Computed values

Formula, Space group, Case, Method, Result
ordered WVS2.5Te1.5, P3m1, "point defect Mo_W (next to 6 Te), 1 in every 6 substituted", PBEsol+DMFT, max. long-lived d moment (PM state) 0.616 μ_B; largest unscreened (instantaneous) d-shell local moment 1.910 μ_B
BaGa2Ge2, P-3m1, "(10-11) face, t_film = 13.4 Å", r2SCAN, mean density of states in a window of roughly ±0.2 eV centred on EF 0.105 states/eV per atom